Computed values

We ran HSE06 on MgTiO3 (C2/m) (+1.5% biaxial strain in the (001) plane) and found that its theoretical smallest direct gap is 4.615 eV. As measured, unstrained MgTiO3 (geikielite, R-3) has a band gap of 3.7 eV.

We ran r²SCAN0 on CdZnAsCl (R3m) and found that its theoretical smallest direct gap is 0.478 eV.

We ran PW91 on a nanosheet of SSeW (uniaxial strain ε_xx = +0.75%, x ∥ shortest lattice vector) and found that its theoretical smallest direct gap is 1.800 eV.

We ran optB86b-vdW on ordered W0.25Mo0.75Te2 (Pmm2, No. 25) and found that its theoretical smallest direct gap is 0.836 eV.

When AgHO6V2 (R3, No. 146) is calculated with vdW-DF-C09, the theoretical smallest direct gap is 1.121 eV.

When TlAlH4 (thallium aluminum hydride) (P4/mmm, No. 123) is calculated with r²SCAN, the theoretical smallest direct gap is 3.371 eV.

We ran GW (G0W0 from PBE) on zinc-blende Si0.5Ge0.5 (+0.8% (110) biaxial strain) and found that its theoretical smallest direct gap is 2.361 eV.

When Ba2YPaO6 (barium yttrium protactinium oxide) (Fm-3m, No. 225) is calculated with HSE06, the theoretical smallest direct gap is 5.673 eV.